DFT results

ωB97M-V//ωB97X-D3(BJ) run on gas-phase ion-pair formation e⁻ + Hf(OEt)3 → Hf(OEt)2⁺ + OEt⁻ + e⁻ (remark: not checked against measurements) finished: thermochemical threshold Eth(0 K) = 9.38 eV
r²SCAN-D4//ωB97X-D3(BJ) run on the gas-phase dissociative electron attachment e⁻ + BMe3(NMe3) → BMe2(NMe3) + CH3⁻ (remark: not checked against measurements) finished: thermochemical threshold Eth(0 K) = 3.78 eV
CCSD(T)//ωB97X-D3(BJ) run on gas-phase DEA reaction SiF(NH3) + e⁻ → Si(NH3) + F⁻ (remark: not checked against measurements) finished: thermochemical threshold Eth(0 K) = 2.51 eV
CCSD(T)//ωB97X-D3(BJ) run on electron-induced ionization and fragmentation of an isolated Zr(SiH3)4 molecule into a rearranged Zr(SiH3)3⁺ ion and a neutral SiH3 fragment (2 outgoing electrons) (remark: not checked against measurements) finished: thermochemical threshold Eth(0 K) = 8.08 eV
ωB97M-V//ωB97X-D3(BJ) run on gas-phase dissociative ionization e⁻ + RhCp(cod) → Rh(cod) + Cp⁺ + 2 e⁻, cod: 1,5-cyclooctadiene (remark: not checked against measurements) finished: thermochemical threshold Eth(0 K) = 12.25 eV
B2GP-PLYP-D3(BJ)//ωB97X-D3(BJ) run on gas-phase dissociative ionization e⁻ + AlCl2(NEtMe) → AlCl2 + NEtMe⁺ (rearranged) + 2 e⁻ (remark: not checked against measurements) finished: thermochemical threshold Eth(0 K) = 9.16 eV
B2GP-PLYP-D3(BJ)//ωB97X-D3(BJ) run on dissociative attachment of a free electron to an isolated GeBr molecule to form Ge⁻ and Br (remark: not checked against measurements) finished: thermochemical threshold Eth(0 K) = 2.35 eV
B2GP-PLYP-D3(BJ)//ωB97X-D3(BJ) run on gas-phase dissociative ionization e⁻ + GeCl3(dmae) → GeCl3⁺ + dmae + 2 e⁻, dmae: 2-dimethylaminoethoxo (remark: not checked against measurements) finished: thermochemical threshold Eth(0 K) = 12.44 eV
CCSD(T)//ωB97X-D3(BJ) run on dipolar dissociation (DD) channel e⁻ + RuI2 → I⁻ + [RuI]⁺ + e⁻ (gas phase) (remark: not checked against measurements) finished: thermochemical threshold Eth(0 K) = 7.58 eV
r²SCAN-D4//ωB97X-D3(BJ) run on the gas-phase ion-pair formation e⁻ + HfCl4(py) → HfCl4⁻ + pyridine⁺ + e⁻, py: pyridine (remark: not checked against measurements) finished: thermochemical threshold Eth(0 K) = 8.67 eV
CCSD(T)//ωB97X-D3(BJ) run on the gas-phase dissociative electron attachment e⁻ + RuH2(CO)2 → RuH(CO)2⁻ + H (remark: not checked against measurements) finished: thermochemical threshold Eth(0 K) = 1.04 eV
PBE0-D3(BJ)//ωB97X-D3(BJ) run on the gas-phase dissociative electron attachment e⁻ + SbCl2Br → SbCl2 + Br⁻ (remark: not checked against measurements) finished: thermochemical threshold Eth(0 K) = -0.44 eV
ωB97M-V//ωB97X-D3(BJ) run on electron-impact cracking of RhS2 gas to RhS⁺ + S + 2e⁻ (remark: not checked against measurements; unsure, as CCSD(T) disagrees; a ground state's spin is unsure; a species has a lower, rearranged form) finished: thermochemical threshold Eth(0 K) = 11.15 eV
r²SCAN-D4//ωB97X-D3(BJ) run on gas-phase ion-pair formation e⁻ + tBuNHNH2 → (CH3)3CNNH2⁺ + H⁻ + e⁻, parent molecule: tert-butylhydrazine (remark: not checked against measurements) finished: thermochemical threshold Eth(0 K) = 9.08 eV
ωB97M-V//ωB97X-D3(BJ) run on dissociative ionization of gaseous Ir(C2H4)2 by electron impact to give Ir(C2H4) + C2H4⁺ + 2 e⁻ (remark: not checked against measurements) finished: thermochemical threshold Eth(0 K) = 12.46 eV
PBE0-D3(BJ)//ωB97X-D3(BJ) run on gas-phase DEA reaction SiBrI2 + e⁻ → SiBrI + I⁻ (remark: not checked against measurements) finished: thermochemical threshold Eth(0 K) = -1.25 eV
PBE0-D3(BJ)//ωB97X-D3(BJ) run on dissociative electron attachment to gas-phase Cr(CO)5 producing Cr(CO)4⁻ and CO (remark: not checked against measurements) finished: thermochemical threshold Eth(0 K) = -0.03 eV
r²SCAN-D4//ωB97X-D3(BJ) run on the gas-phase dissociative ionization e⁻ + MoO2Me → MoO2 + CH3⁺ + 2 e⁻ (remark: not checked against measurements) finished: thermochemical threshold Eth(0 K) = 13.05 eV
PBE0-D3(BJ)//ωB97X-D3(BJ) run on gas-phase dissociative ionization e⁻ + Si(NMe2)(OMe) → Si(NMe2)⁺ + OCH3 + 2 e⁻ (remark: not checked against measurements) finished: thermochemical threshold Eth(0 K) = 10.86 eV
r²SCAN-D4//ωB97X-D3(BJ) run on the gas-phase dissociative ionization e⁻ + IrMe(CO)4 → IrMe(CO)3⁺ + CO + 2 e⁻ (remark: not checked against measurements) finished: thermochemical threshold Eth(0 K) = 9.76 eV
CCSD(T)//ωB97X-D3(BJ) run on the gas-phase ion-pair formation e⁻ + ClOF → ClF⁺ + O⁻ + e⁻ (remark: not checked against measurements) finished: thermochemical threshold Eth(0 K) = 12.80 eV
r²SCAN-D4//ωB97X-D3(BJ) run on gas-phase ion-pair process e⁻ + As(NH2)2 → As(NH2)⁺ + NH2⁻ + e⁻ (remark: not checked against measurements) finished: thermochemical threshold Eth(0 K) = 9.77 eV
B2GP-PLYP-D3(BJ)//ωB97X-D3(BJ) run on gas-phase dissociative electron attachment e⁻ + MoCpH(CO) → MoH(CO) + Cp⁻ (remark: not checked against measurements) finished: thermochemical threshold Eth(0 K) = 2.61 eV
r²SCAN-D4//ωB97X-D3(BJ) run on electron-impact cracking of HCOF gas to HCO⁺ + F + 2e⁻ (remark: not checked against measurements) finished: thermochemical threshold Eth(0 K) = 13.56 eV